First-principles data

We ran r²SCAN with HSE06 band edges on Y-site Pd in Al3YN4 (space group Cm) (ordered alloy) (remark: less sure for a partly filled d or f shell; a charge may not be stable; an unsure finite-size correction; the host's gap may be too narrow) and found that its (3−/2−) CTL above the VBM is 3.69 eV and its (3−/2−) CTL below the CBM is 0.02 eV. When Al-site Ti next to Al-site Be in 2H-aluminum nitride (Cs geometry, charge q = +1) is calculated with r2SCAN meta-GGA, the mean separation of the defect's beryllium atom from 2 neighbouring nitrogen atoms is 1.703 angstrom and the net μ_spin is 1 μB. We ran LAK on r²SCAN geometries on an O atom (bonded to 3 Ga; to 1 In and 2 Ga without the defect; 2.10 Å from the defect) at an O vacancy holding one H (charge -1; as H on metal; the missing O was bonded to 3 Ga; nearest metals Ga at 1.8 Å, Ga at 1.8 Å, Ga at 2.6 Å, Ga at 3.4 Å and Ga at 3.5 Å) in amorphous indium-gallium oxide (1:5 In:Ga) (remark: such values missed their lab check; a learned potential made the glass; metals trap two of the electrons, and in HSE06 such forms are almost never as stable as charge +1; includes a lasting rearrangement of the glass) and found that its ¹⁷O quadrupolar coupling constant C_Q is 4.22 MHz. When Mg-site Hf in magnesium oxide (space group Fm-3m) (charge +1, spin 1/2, about D4h symmetry, nucleus: O with 5 Mg at 2.07 to 2.14 Å and 1 Hf at 2.17 Å, 2.17 Å from the atom with the most spin, mean of 4 alike) is calculated with PBEsol on HSE06 geometries (remark: not a gapped ground state in this method), the ¹⁷O Fermi contact term is -11.7 MHz, the anisotropic part b of the ¹⁷O hyperfine interaction (A∥ = a_iso + 2b) is -5.42 MHz, the ¹⁷O quadrupolar coupling constant C_Q is 0.69 MHz and the spin density integrated over the atom's Voronoi cell is 0.052 electrons. We ran DD-r²SCAN on a B-site vacancy in zincblende boron nitride (net spin moment: 3 μB for charge 0, 2 μB for charge -1) (remark: such barriers missed their lab check, and real ones can be far lower) and found that its Marcus-theory energy barrier to hole capture, initial charge -1 is 1.96 eV. When the band of the in-plane vibration of H bonded to three Ru (the higher in wavenumber of 2 such; one mode per cell) at the reacting site before the step Me* + H* → CH4 (earlier: CH4 dissociates at a bond to H) on bare ruthenium (0001) substrate (cell area 1.0 nm²) is calculated with r²SCAN+rVV10 (remark: not checked against measurements), the surface-normal component of the infrared intensity per cell is 0.0 km/mol. We ran ωB97X-D3(BJ) on the first-order saddle point on the gas-phase ligand-exchange pathway from MoH(O)2Cl + SiH4 to MoH2(O)2 + SiH3Cl (S = 0 pathway) and found that its imaginary-mode wavenumber (magnitude) is 285 cm^-1, its r_Mo–Si (extra reactant–reactant bond) is 3.04 angstrom, its MBO(Mo–Si) for the additional bond between reactants 1 and 2 is 0.25 and its Hirshfeld charge of the first reactant fragment is -0.04 e. We ran DD-PBE0 on HSE06 geometries on H in an interstitial position next to Ga-site Be in monoclinic gallium oxide (charge +1, spin 1/2, on the Ga site with 4 O at a mean 1.84 Å, about C1 symmetry, nucleus: Ga with 4 O at 1.81 to 1.93 Å, 1.93 Å from the atom with the most spin) and found that its ⁶⁹Ga quadrupole coupling constant is 31.1 MHz and its spin density integrated over the atom's Voronoi cell is -0.007 electrons. We ran HSE06 ΔSCF on r²SCAN+rVV10 geometries on a surface O atom (bonded to H and 2 Hf; donating an H bond to O; 0.2 Å above the adsorbate-free surface's top heavy atom) beside reacted acetylacetone (enol) (split into C5H7O2 (on Hf) and H (on O)) on clean amorphous HfO2 surface (0.84 nm⁻² coverage) (remark: its lab check passed, but had no case like this; one small patch, and a learned potential made the glass; other products may be lower) and found that its E_B(O 1s) (adsorbate-free surface E_vac = 0, calibrated to one experimental line) is 537.52 eV and its O 1s binding energy shift relative to the substrate peak is 1.90 eV. We ran PBEsol on HSE06 geometries on Ca on Y's site next to Zr on Y's site in cubic Y2O3 (space group Ia-3) (charge +1, spin 1/2, on the Y site with 6 O at a mean 2.28 Å and the Y site with 6 O at a mean 2.28 Å, about C1 symmetry, nucleus: O with 3 Y at 2.30 to 2.54 Å and 1 Ca at 2.50 Å, with the most spin) and found that its ¹⁷O Fermi contact term is -15.8 MHz, its anisotropic part b of the ¹⁷O hyperfine interaction (A∥ = a_iso + 2b) is -69.0 MHz, its ¹⁷O quadrupolar coupling constant C_Q is -8.40 MHz and its spin density integrated over the atom's Voronoi cell is 0.482 electrons. When the band of the bend of OH bonded to Hf and Si (one mode per cell) at the reacting site after the step Hf-O-H* + ZrCl4 → Hf-O-ZrCl3* + HCl (earlier: HfCl4 binds at O-H and loses Cl as HCl, then H2O replaces the grafted group's Cl with OH, releasing HCl (three times)) on Q³ α-cristobalite SiO2(101) surface (4.9 SiOH nm⁻²) (cell area 1.6 nm²) is calculated with GGA-PBEsol (remark: not checked against measurements; the product may have lower forms), the surface-normal component of the infrared intensity per cell is 240 km/mol. When an isolated slab with 8 metal-atom layers built from bulk ferroelectric Pca21 Hf0.5Zr0.5O2 in the (101) orientation (c as the polar axis, Hf layers alternating with Zr layers, each surface carrying 1 adsorbed HF per 37 Å²) is calculated with r²SCAN+rVV10 (remark: not checked against measurements; it may have no barrier to the lower form; sensitive to the arrangement of H; only metastable; the k-mesh can miss a band edge), the ionization energy I at the face with positive polarization charge is 5.97 eV, the VBM depth below the vacuum level of the negative polar face is 8.18 eV, the χ (P⁺ surface) is 2.62 eV, the E_vac − E_CBM at the negative polar face is 4.83 eV and the theoretical VBM–CBM gap (counting any surface states) is 3.35 eV.